Simulation summary

Formula & Case & Functional & Result \\
\hline
second intermediate in the aqueous cleavage of the Si-Si bond of Si(OH)F-Si on an edge of a ten-atom cage cut from silicon and capped with H, as on a (100) face (a cluster model of silicon) by HF with H3O⁺ & 3 further explicit waters, etchant at 1 mol/L, its parts already together, associative path; at this point: with the bond broken and a new group on the center & ωB97M-V/SMD//B3LYP-D4 & IAO charge on the central Si atom 1.65 e; q$_{IAO}$(leaving Si) -0.35 e \\
second intermediate in the aqueous cleavage of the Si-Si bond of SiH(SiH3)F-SiH3 (a cluster model of silicon) by water (helped by H3PO4) & 3 further explicit waters, etchant at 1 mol/L, associative path; at this point: with the bond broken and a new group on the center & ωB97M-V/SMD//B3LYP-D4 & IAO charge on the central Si atom 1.26 e; q$_{IAO}$(leaving Si) -0.16 e; Si-O Wiberg bond order (new bond) 0.78 \\
the fourth intermediate in the aqueous cleavage of the Si-Si bond of SiF2-Si on an edge of a ten-atom cage cut from silicon and capped with H, as on a (100) face (a cluster model of silicon) by NH2O⁻ & 3 further explicit waters, etchant at 1 mol/L, associative path; at this point: with the bond broken and a new group on the center & ωB97M-V/SMD//B3LYP-D4 & IAO charge on the central Si atom 1.61 e; q$_{IAO}$(leaving Si) -0.42 e \\
second intermediate in the aqueous cleavage of the Si-Si bond of SiH(OH)-Si on an edge of a ten-atom cage cut from silicon and capped with H, as on a (100) face (a cluster model of silicon) by F⁻ with NH4⁺ & 3 further explicit waters, etchant at 1 mol/L, its parts already together, associative path; at this point: with the bond broken and a new group on the center & ωB97M-V/SMD//B3LYP-D4 & IAO charge on the central Si atom 1.29 e; q$_{IAO}$(leaving Si) -0.38 e; Si-F Wiberg bond order (new bond) 0.60 \\
second intermediate in the aqueous oxidation of the Si-Ge bond of Si(OH)3-Ge(SiH3)3 (a cluster model of SiGe) by HO2⁻ & 3 further explicit waters, etchant at 1 mol/L, multistep oxidation; at this point: with the bond broken and a new group on the center & ωB97M-V/SMD//B3LYP-D4 & IAO charge on the central Si atom 1.95 e; q$_{IAO}$(leaving Ge) -0.59 e \\
the intermediate in the aqueous cleavage of the Si-Si bond of SiH2-Si on an edge of a ten-atom cage cut from silicon and capped with H, as on a (100) face (a cluster model of silicon) by water (helped by H3PO4) & 3 further explicit waters, etchant at 1 mol/L, direct path with no adduct; at this point: with the bond broken and a new group on the center & ωB97M-V/SMD//B3LYP-D4 & IAO charge on the central Si atom 0.85 e; q$_{IAO}$(leaving Si) -0.37 e; Si-O Wiberg bond order (new bond) 0.70 \\
third transition state of the wet etch of Si by aqueous OH⁻, for cleavage of the Si-Si bond of the cluster Si(SiH$_3$)F$_2$-SiH$_3$ & 6 further explicit waters, etchant at 1 mol/L, associative path; at this point: 2 H transfers & ωB97M-V/SMD//B3LYP-D4 & IAO charge on the central Si atom 1.62 e; q$_{IAO}$(leaving Si) -0.26 e \\
the third transition state in the aqueous cleavage of the Si-Ge bond of Si(OH)3-GeH3 (a cluster model of SiGe) by OH⁻ with N(CH3)4⁺ & 3 further explicit waters, etchant at 1 mol/L, its parts already together, associative path; at this point: H transfer & ωB97M-V/SMD//B3LYP-D4 & IAO charge on the central Si atom 1.91 e; q$_{IAO}$(leaving Ge) -0.13 e \\
third transition state in the aqueous cleavage of the Si-Ge bond of Si(GeH3)2(OH)-GeH3 (a cluster model of SiGe) by F⁻ with NH4⁺ & 3 further explicit waters, etchant at 1 mol/L, its parts already together, associative path; at this point: H transfer & ωB97M-V/SMD//B3LYP-D4 & IAO charge on the central Si atom 1.17 e; q$_{IAO}$(leaving Ge) -0.14 e \\
TS3 (aqueous Si–Ge cleavage by NH$_2$O⁻, Si(GeH$_3$)$_2$(OH)-GeH$_3$ cluster model of SiGe) & 3 further explicit waters, etchant at 1 mol/L, associative path; at this point: H transfer & ωB97M-V/SMD//B3LYP-D4 & IAO charge on the central Si atom 1.10 e; q$_{IAO}$(leaving Ge) -0.13 e \\
TS3 structure on the Si–Ge cleavage pathway of SiF$_3$-Ge(SiH$_3$)$_3$ (a molecular model of SiGe) reacting with HF in water & 3 further explicit waters, etchant at 1 mol/L, associative path; at this point: Si-O forms and H transfer & ωB97M-V/SMD//B3LYP-D4 & IAO charge on the central Si atom 2.11 e; q$_{IAO}$(leaving Ge) -0.49 e; WBI of the forming Si–O bond 0.32 \\
second intermediate in the aqueous cleavage of the Si-Si bond of Si(OH)3-SiH2PH2 (a cluster model of phosphorus-doped silicon) by OH⁻ & 3 further explicit waters, etchant at 1 mol/L, associative path; at this point: with the bond broken and a new group on the center & ωB97M-V/SMD//B3LYP-D4 & IAO charge on the central Si atom 1.92 e; q$_{IAO}$(leaving Si) -0.20 e \\
second intermediate in the aqueous cleavage of the Si-Sb bond of Si(OH)3-SbH2 (a cluster model of antimony-doped silicon) by HF & 3 further explicit waters, etchant at 1 mol/L, associative path; at this point: with the bond broken and a new group on the center & ωB97M-V/SMD//B3LYP-D4 & IAO charge on the central Si atom 2.01 e; q$_{IAO}$(leaving Sb) -0.49 e; Si-F Wiberg bond order (new bond) 0.62 \\